First-principles data

The band of the symmetric N-H stretch of NH2 bonded to Hf (the higher in wavenumber of 2 such; one mode per cell) at the reacting site before the step N-HfCl(NH2)2* + NH3 → N-Hf(NH2)3* + HCl (earlier: HfCl4 binds at N-H and loses Cl as HCl, then NH3 replaces the grafted group's Cl with NH2, releasing HCl (twice)) on (0001) surface of β-Si3N4 bearing 6.0 NH2 and 6.0 NH per square nanometer (simulation cell of 1.5 nm²) was studied in r2SCAN+rVV10 (remark: not checked against measurements), where its surface-normal component of the infrared intensity per cell equals 1.5 km/mol.

Within harmonic transition-state theory on rev-vdW-DF2, the reaction Ir(acac)(CO)2* → Ir(CO)2* + acac* on Ir(111) precovered with 5.6 CO per nm² (1.61 nm² cell, acac: acetylacetonate) (remark: this method missed its lab check on clean surfaces' barriers; DFT didn't follow the whole path; may be too fast, as any rise to the separated fragments isn't counted) is found to have a base-10 logarithm of the forward reaction rate constant in s⁻¹ at 200 °C of 2.8, a base-10 logarithm of the forward reaction rate constant in s⁻¹ at 300 °C of 4.6, a base-10 logarithm of the forward reaction rate constant in s⁻¹ at 400 °C of 5.9 and a log10 of the probability of reaction per impinging gas molecule at 300 °C, provided the layer does not block it of 0.0.

Within rev-vdW-DF2, Al(N(CH3)2)2(dmap) adsorbed on Al-terminated NiAl(100) (dmap: 1-dimethylamino-2-propoxide) is found to have a ΔE_ZPE upon adsorption of 0.03 eV, a ΔΦ (after minus before adsorption) at one adsorbate per 1.49 nm² of -1.10 eV and a largest harmonic frequency of the adsorbed species of 3037 cm-1.

a short-circuited W(110)/Hf0.5Zr0.5O2(001)/W(110) capacitor with a polar Pca2_1 film (8 cation planes thick, ordered alloy, bcc W strained to fit the film, abrupt single-domain model, polarization counted from cubic fluorite, with Sr in place of all the outermost cations and 1 O removed for each outermost cation at its top interface, polarized away from the top interface) was studied in r2SCAN+rVV10 (remark: not checked against measurements), where its polarisation perpendicular to the film for its central atomic structure at E = 0, relative to Fm-3m fluorite equals 63.1 μC/cm², its electric flux density at the center of the film equals 65.9 μC/cm², its relative change in out-of-plane lattice spacing from bulk to film center at the same in-plane lattice equals -0.3 % and its bulk value of the average out-of-plane cation–anion polar shift equals 0.29 angstrom.

Within PBEsol on r2SCAN geometries, interstitial iridium diffusion in W in Pm-3n (remark: not checked against measurements) is found to have a highest saddle-point energy along the Ir diffusion path relative to bulk Ir of 7.37 eV.

The ligand transfer F* + Zn(CH3)2 → CH3* + ZnF(CH3), which hands CH3 to a top Zn atom (originally bonded to 5 F) on ZnF2(110) (cell area 1.65 nm²) was studied in ωB97M-V//r2SCAN+rVV10 (remark: r2SCAN+rVV10 missed its lab check on barriers), where its forward activation barrier starting from the adsorbed reactant equals 0.15 eV, its ETS − E_separated reactants equals -0.60 eV, its reverse reaction barrier with the products still adsorbed equals 0.09 eV and its highest overall barrier between any state and a later state, with the desorption step counted equals 1.96 eV.

Sn in I41/amd (white-tin-type structure, (010)[001] shear, other stresses relaxed) was studied in r²SCAN, where its effective elastic constant of the slowest sound wave at shear strain γ = 7% equals 5.3 GPa.

An O atom (bonded to 4 Zn; to 5 Zn without the defect; 3.57 Å from the defect) at an O vacancy holding two H (charge 0; as two H on metals; the missing O was bonded to 1 Ga and 3 Zn; nearest metals Ga at 1.6 Å, Zn at 2.1 Å, Zn at 2.2 Å, Zn at 3.0 Å and Zn at 3.5 Å) in amorphous Ga-Zn oxide (Ga:Zn = 1:5) was studied in r²SCAN (remark: such values missed their lab check; a learned potential made the glass; includes a lasting rearrangement of the glass), where its ¹⁷O quadrupole coupling C_Q (eQV_zz/h) equals -3.01 MHz and its quadrupole asymmetry parameter η equals 0.84.

An O atom (bonded to 3 Zn; 2.60 Å from the defect) at interstitial H (charge -1; as H on metal; nearest metals Zn at 1.7 Å, Zn at 1.7 Å, Zn at 2.9 Å, Zn at 3.1 Å and Zn at 3.2 Å) in a-InZnO (In:Zn = 1:5) was studied in r²SCAN (remark: not checked against measurements; a learned potential made the glass; usually not the lowest form at this charge; without the cell's charged background, about 0.2 eV higher per unit of positive charge; with the core hole its sign may differ), where its ΔEB(O 1s, initial state) with respect to the pristine-film O average equals -0.85 eV and its O 1s binding energy shift in the initial-state approximation, relative to the same atom without the defect equals -0.17 eV.

Within HSE, a vanadium atom occupying a boron lattice site in cubic BN (charge -1, spin 3/2, about C3v symmetry, nucleus: B with 4 N at 1.50 to 1.58 Å, 2.64 Å from the atom with the most spin, mean of 3 alike) (remark: in a test radical the isotropic part was over 25% off the all-electron value) is found to have an isotropic hyperfine parameter a for ¹¹B of 4.00 MHz and a ¹¹B anisotropic hyperfine constant b (A∥ = a + 2b) of 1.07 MHz.

A silicon–hydrogen defect pair (Si(Ga)–H(i)) in GaP (charge +1, spin 1/2, about C3v symmetry, nucleus: Ga with 4 P at 2.34 to 2.37 Å, 6.49 Å from the atom with the most spin, mean of 3 alike) was studied in HSE (remark: this charge is never the stable one), where its spin density integrated over the atom's Voronoi cell equals 0.013 electrons, its Ns↑ − Ns↓ in the atom's PAW sphere equals 0.003 electrons, its p-projected spin magnetization within the atom's PAW sphere equals 0.006 electrons and its d-projected spin magnetization within the atom's PAW sphere equals 0.003 electrons.

An O atom (neighbours In at 2.16 Å (which has 5 O), In at 2.17 Å (5 O), In at 2.21 Å (5 O), In at 2.22 Å (6 O)) in glassy In2O3 (quenched sample no. 6, free of defects, convolved with a 1 eV broadening function, energies calibrated on the observed peak of ZnO) was studied in r2SCAN with a full core hole (remark: not checked against measurements; a learned potential made the glass), where its O K-edge absorption intensity at the top of peak 1 of 4 (as a cross section) equals 1.28 Mb, its σ_peak (O K-edge, 2nd of 4 peaks) equals 0.78 Mb, its maximum cross-section of the 3rd of 4 peaks in the O K-edge absorption spectrum equals 0.65 Mb and its peak absorption cross section σ_peak at the oxygen K edge (4th peak out of 4) equals 0.33 Mb.

The etch step (*O)SiF3 + CH2F2(g) → *OCH2F + SiF4(g) (CH2F2 breaking the last Si-O back bond; once the site has reacted with 1 HF) on α-quartz SiO2(0001) with a silanol number of 9.7 OH/nm² (all geminal) (in-plane cell area of 1.44 nm²) was studied in HSE06-D3(BJ)//r2SCAN+rVV10 (remark: not checked against measurements), where its energy of the separated products relative to the separated reactants equals 0.16 eV.

the gas-phase TaHI4···BH3 adduct formed prior to ligand exchange to TaH2I3 and BH2I (singlet state) was studied in ωB97X-D3(BJ), where its tantalum–iodine distance for the bond that the reaction cleaves equals 2.64 angstrom, its Mayer bond index of the Ta-I bond that the reaction cleaves equals 1.25, its boron–hydrogen distance for the bond that the reaction cleaves equals 1.26 angstrom, its Mayer bond index of the B-H bond that the reaction cleaves equals 0.58, its Ta–H distance (bond formed in the reaction) equals 1.99 angstrom and its Mayer bond order of the Ta–H bond formed in the reaction equals 0.33.

Within r2SCAN-D4/SMD//B3LYP-D4, Si–N bond cleavage in Si(CH3)3-NHSiH3 (a cluster model of SiCN) by aqueous F⁻ in the presence of NH4⁺ (3 extra explicit H2O, [preassociated etchant] = 1 M, associative mechanism) (remark: this method missed its lab check) is found to have a Gibbs free energy of association of the separated reactants into the reactant complex at 25 °C of 23.0 kJ/mol, a ΔG of TS1 for Si-F bond formation at 25 °C with respect to the separate reactants of 74.5 kJ/mol, a Gibbs free energy of the intermediate (adduct) relative to the separated reactants at 25 °C of 50.2 kJ/mol and a relative free energy of the product complex (PC) at 25 °C, with the sum of the isolated reactants set to zero of 3.1 kJ/mol.

The ligand transfer F* + SiCl2(CH3)2 → Cl* + SiFCl(CH3)2, which hands Cl to a top Hf atom (originally bonded to 6 F) on HfF4(100) (cell area 1.52 nm²) was studied in RPBE//r2SCAN+rVV10 (remark: not checked against measurements), where its lowest bound-state energy found, referenced to the separated reactants equals 0.07 eV and its reaction energy from the most strongly bound state found to the separated products equals -0.13 eV.